Task: estimate the transition-state theory with Eckart tunneling on ωB97M-V//ωB97X-D3(BJ) result for the gas-phase protolysis Pt(acac)2 + (CH3)2NNH2 → Pt(CH3N(CH3)NH)(acac) + Hacac (Hacac: acetylacetone (enol), acac: acetylacetonate) (remark: this method missed its lab check on rates; part of the path wasn't followed, so the barrier may be higher).
Answer: log10 k at 100 °C (high-pressure limit, k in cm³ molecule⁻¹ s⁻¹) -28.0, log10 k at 200 °C (high-pressure limit, k in cm³ molecule⁻¹ s⁻¹) -25.3, log10 k at 300 °C (high-pressure limit, k in cm³ molecule⁻¹ s⁻¹) -23.5 and log10 k at 400 °C (high-pressure limit, k in cm³ molecule⁻¹ s⁻¹) -22.3

Task: estimate the transition-state theory with Eckart tunneling on ωB97M-V//ωB97X-D3(BJ) result for the gas-phase protolysis MnCp2 + CH3OH → Mn(CH3O)Cp + CpH (remark: this method missed its lab check on rates; a ground state's spin is unsure).
Answer: log10 k at 100 °C (high-pressure limit, k in cm³ molecule⁻¹ s⁻¹) -18.6, log10 k at 200 °C (high-pressure limit, k in cm³ molecule⁻¹ s⁻¹) -17.5, log10 k at 300 °C (high-pressure limit, k in cm³ molecule⁻¹ s⁻¹) -16.9 and log10 k at 400 °C (high-pressure limit, k in cm³ molecule⁻¹ s⁻¹) -16.3

Task: estimate the transition-state theory with Eckart tunneling on PW6B95-D3(BJ)//ωB97X-D3(BJ) result for the gas-phase formation of GeCl3OOH and HCl from GeCl4 and H2O2 by protonolysis (remark: the same calculation in ωB97M-V missed its lab check on rates).
Answer: log10 k at 100 °C (high-pressure limit, k in cm³ molecule⁻¹ s⁻¹) -27.3, log10 k at 200 °C (high-pressure limit, k in cm³ molecule⁻¹ s⁻¹) -24.4, log10 k at 300 °C (high-pressure limit, k in cm³ molecule⁻¹ s⁻¹) -22.5 and log10 k at 400 °C (high-pressure limit, k in cm³ molecule⁻¹ s⁻¹) -21.1

Q: What does transition-state theory with Eckart tunneling on PBE0-D3(BJ)//ωB97X-D3(BJ) give for the gas-phase abstraction SiCl(CH3)3 + GeH3 → Si(CH3)3 + GeH3Cl?
A: The log10 k at 100 °C (high-pressure limit, k in cm³ molecule⁻¹ s⁻¹) is -27.6, the log10 k at 200 °C (high-pressure limit, k in cm³ molecule⁻¹ s⁻¹) is -24.6, the log10 k at 300 °C (high-pressure limit, k in cm³ molecule⁻¹ s⁻¹) is -22.6 and the log10 k at 400 °C (high-pressure limit, k in cm³ molecule⁻¹ s⁻¹) is -21.2.

Task: estimate the transition-state theory with Eckart tunneling on CCSD(T)//ωB97X-D3(BJ) result for the gas-phase oxidative addition Pt(CH3)2 + PH3 → PtH(CH3)2(PH2) (remark: the same calculation in ωB97M-V missed its lab check on rates; a lower saddle may exist; needs a change of spin, so may be far slower; may be far slower at low pressure; the pair may be trapped as a complex; a path in another spin may be far faster; strong spin-orbit coupling is left out; its basis overbinds saddles with such heavy atoms, so the barrier is probably too low).
Answer: log10 of the high-pressure-limit rate constant (cm³ molecule⁻¹ s⁻¹) for the triplet pathway at 100 °C -30.1, log10 of the high-pressure-limit rate constant (cm³ molecule⁻¹ s⁻¹) for the triplet pathway at 200 °C -26.3, log10 of the high-pressure-limit rate constant (cm³ molecule⁻¹ s⁻¹) for the triplet pathway at 300 °C -23.7 and log10 of the high-pressure-limit rate constant (cm³ molecule⁻¹ s⁻¹) for the triplet pathway at 400 °C -21.9

Q: What does transition-state theory with Eckart tunneling on r²SCAN-D4//ωB97X-D3(BJ) give for the gas-phase formation of In(CH3)2Br and BBr2CH3 from In(CH3)3 and BBr3 via ligand exchange (remark: not checked against measurements)?
A: The log10 k at 100 °C (high-pressure limit, k in cm³ molecule⁻¹ s⁻¹) is -17.7, the log10 k at 200 °C (high-pressure limit, k in cm³ molecule⁻¹ s⁻¹) is -17.3, the log10 k at 300 °C (high-pressure limit, k in cm³ molecule⁻¹ s⁻¹) is -16.9 and the log10 k at 400 °C (high-pressure limit, k in cm³ molecule⁻¹ s⁻¹) is -16.7.

Task: estimate the transition-state theory with Eckart tunneling on PBE0-D3(BJ)//ωB97X-D3(BJ) result for the gas-phase formation of Nb(HCOO)(CH3)2Cl2 and CH4 from Nb(CH3)3Cl2 and HCOOH by protonolysis (remark: the same calculation in ωB97M-V missed its lab check on rates).
Answer: log10 k at 100 °C (high-pressure limit, k in cm³ molecule⁻¹ s⁻¹) -17.6, log10 k at 200 °C (high-pressure limit, k in cm³ molecule⁻¹ s⁻¹) -17.2, log10 k at 300 °C (high-pressure limit, k in cm³ molecule⁻¹ s⁻¹) -16.8 and log10 k at 400 °C (high-pressure limit, k in cm³ molecule⁻¹ s⁻¹) -16.5

Task: estimate the transition-state theory with Eckart tunneling on r²SCAN-D4//ωB97X-D3(BJ) result for the gas-phase protolysis Ru(MeCp)2 + HCOOH → Ru(HCOO)(MeCp) + MeCpH (MeCpH: 1-methylcyclopentadiene) (remark: the same calculation in ωB97M-V missed its lab check on rates).
Answer: log10 k at 100 °C (high-pressure limit, k in cm³ molecule⁻¹ s⁻¹) -35.8, log10 k at 200 °C (high-pressure limit, k in cm³ molecule⁻¹ s⁻¹) -31.1, log10 k at 300 °C (high-pressure limit, k in cm³ molecule⁻¹ s⁻¹) -28.1 and log10 k at 400 °C (high-pressure limit, k in cm³ molecule⁻¹ s⁻¹) -25.9

Task: estimate the transition-state theory with Eckart tunneling on ωB97M-V//ωB97X-D3(BJ) result for the gas-phase protolysis Hf(N(CH3)2)3Cp + N2H4 → Hf(N(CH3)2)2(NH2NH)Cp + HN(CH3)2 (remark: this method missed its lab check on rates).
Answer: log10 k at 100 °C (high-pressure limit, k in cm³ molecule⁻¹ s⁻¹) -18.6, log10 k at 200 °C (high-pressure limit, k in cm³ molecule⁻¹ s⁻¹) -18.1, log10 k at 300 °C (high-pressure limit, k in cm³ molecule⁻¹ s⁻¹) -17.7 and log10 k at 400 °C (high-pressure limit, k in cm³ molecule⁻¹ s⁻¹) -17.4

Task: estimate the transition-state theory with Eckart tunneling on ωB97M-V//ωB97X-D3(BJ) result for the gas-phase protolysis SiH(N(CH3)2)3 + HCOOH → SiH(N(CH3)2)2(OCHO) + HN(CH3)2 (remark: this method missed its lab check on rates; overstated, as the saddle lies below the reactants).
Answer: log10 k at 100 °C (high-pressure limit, k in cm³ molecule⁻¹ s⁻¹) -12.7, log10 k at 200 °C (high-pressure limit, k in cm³ molecule⁻¹ s⁻¹) -13.3, log10 k at 300 °C (high-pressure limit, k in cm³ molecule⁻¹ s⁻¹) -13.6 and log10 k at 400 °C (high-pressure limit, k in cm³ molecule⁻¹ s⁻¹) -13.8

Task: estimate the transition-state theory with Eckart tunneling on r²SCAN-D4//ωB97X-D3(BJ) result for the gas-phase formation of ZrH2F2 and SiH3F from ZrHF3 and SiH4 via ligand exchange (remark: not checked against measurements).
Answer: log10 k at 100 °C (high-pressure limit, k in cm³ molecule⁻¹ s⁻¹) -26.5, log10 k at 200 °C (high-pressure limit, k in cm³ molecule⁻¹ s⁻¹) -23.7, log10 k at 300 °C (high-pressure limit, k in cm³ molecule⁻¹ s⁻¹) -21.9 and log10 k at 400 °C (high-pressure limit, k in cm³ molecule⁻¹ s⁻¹) -20.5

Task: estimate the transition-state theory with Eckart tunneling on ωB97M-V//ωB97X-D3(BJ) result for the gas-phase ligand exchange Ta(CH3)3Cl2 + SiCl(CH3)3 → Ta(CH3)2Cl3 + Si(CH3)4 (remark: not checked against measurements).
Answer: log10 k at 100 °C (high-pressure limit, k in cm³ molecule⁻¹ s⁻¹) -39.2, log10 k at 200 °C (high-pressure limit, k in cm³ molecule⁻¹ s⁻¹) -34.3, log10 k at 300 °C (high-pressure limit, k in cm³ molecule⁻¹ s⁻¹) -31.0 and log10 k at 400 °C (high-pressure limit, k in cm³ molecule⁻¹ s⁻¹) -28.7

Q: What does transition-state theory with Eckart tunneling on PBE0-D3(BJ)//ωB97X-D3(BJ) give for the gas-phase oxidative addition of SiHCl3 to PtCl2(CO)2 to form PtH(SiCl3)Cl2(CO)2 (remark: the same calculation in ωB97M-V missed its lab check on rates; may be far slower at low pressure)?
A: The log10 k at 100 °C (high-pressure limit, k in cm³ molecule⁻¹ s⁻¹) is -30.0, the log10 k at 200 °C (high-pressure limit, k in cm³ molecule⁻¹ s⁻¹) is -26.8, the log10 k at 300 °C (high-pressure limit, k in cm³ molecule⁻¹ s⁻¹) is -24.7 and the log10 k at 400 °C (high-pressure limit, k in cm³ molecule⁻¹ s⁻¹) is -23.2.

Q: What does transition-state theory with Eckart tunneling on r²SCAN-D4//ωB97X-D3(BJ) give for the gas-phase formation of Pt(CH3CH2O)(CH3)(CO)2 and CH4 from Pt(CH3)2(CO)2 and CH3CH2OH by protonolysis (remark: the same calculation in ωB97M-V missed its lab check on rates)?
A: The log10 k at 100 °C (high-pressure limit, k in cm³ molecule⁻¹ s⁻¹) is -33.5, the log10 k at 200 °C (high-pressure limit, k in cm³ molecule⁻¹ s⁻¹) is -29.8, the log10 k at 300 °C (high-pressure limit, k in cm³ molecule⁻¹ s⁻¹) is -27.3 and the log10 k at 400 °C (high-pressure limit, k in cm³ molecule⁻¹ s⁻¹) is -25.5.

Task: estimate the transition-state theory with Eckart tunneling on PBE0-D3(BJ)//ωB97X-D3(BJ) result for the gas-phase ligand exchange IrCl3 + SiH2Cl2 → IrHCl2 + SiHCl3 (remark: not checked against measurements; overstated, as the saddle lies below the reactants; strong spin-orbit coupling is left out).
Answer: log10 k at 100 °C (high-pressure limit, k in cm³ molecule⁻¹ s⁻¹) -9.6, log10 k at 200 °C (high-pressure limit, k in cm³ molecule⁻¹ s⁻¹) -9.5, log10 k at 300 °C (high-pressure limit, k in cm³ molecule⁻¹ s⁻¹) -9.5 and log10 k at 400 °C (high-pressure limit, k in cm³ molecule⁻¹ s⁻¹) -9.7

Q: What does transition-state theory with Eckart tunneling on PW6B95-D3(BJ)//ωB97X-D3(BJ) give for the gas-phase ligand exchange PtH2(MeCp)(CH3) + SiH4 → PtH3(MeCp) + SiH3CH3 (remark: not checked against measurements; a far lower saddle may exist)?
A: The log10 k at 100 °C (high-pressure limit, k in cm³ molecule⁻¹ s⁻¹) is -41.1, the log10 k at 200 °C (high-pressure limit, k in cm³ molecule⁻¹ s⁻¹) is -35.3, the log10 k at 300 °C (high-pressure limit, k in cm³ molecule⁻¹ s⁻¹) is -31.4 and the log10 k at 400 °C (high-pressure limit, k in cm³ molecule⁻¹ s⁻¹) is -28.7.